Calculated properties

1. Sn2Ge3 [R-3m]: r2SCAN meta-GGA energy of formation 0.08 eV per atom
2. Ag1 Cr4 Ni1 Te8 [F-43m]: OFR2 (remark: doubtful: it includes the strain energy of another functional's geometry) energy of formation -0.27 eV per atom
3. Ca3 F3 N1 [P2_1/m]: DFT-LDA energy of formation -3.10 eV per atom
4. Ag2 Al4 Cu1 Ir1 [P3m1]: vdW-DF-cx (remark: doubtful: it includes the strain energy of another functional's geometry) energy of formation -0.28 eV per atom
5. Os1 P1 Ti1 [P-62m]: TM (remark: doubtful: it includes the strain energy of another functional's geometry) energy of formation -0.90 eV per atom
6. Cl2 K1 [C2/m]: GGA-PBEsol energy of formation -1.40 eV per atom
7. Al2 B2 Ca1 O7 [R32]: GGA-PBEsol energy of formation -2.87 eV per atom
8. Bi3 Fe2 Pd2 Sb1 Zr4 [C2]: PET-OMat-S (machine-learned potential) energy of formation -0.47 eV per atom
9. In4 S2 Se1 Te1 [Cm]: DFT-LDA energy of formation -0.47 eV per atom
10. Al3 Cu1 Li1 Ni1 Y3 [P-6]: r2SCAN meta-GGA energy of formation -0.43 eV per atom
11. Al2 Ga3 P2 Sb3 [R3m]: r2SCAN meta-GGA energy of formation -0.34 eV per atom
12. In1 N4 Sc1 Y2 [Pmmm]: HSE06 hybrid DFT energy of formation -1.36 eV per atom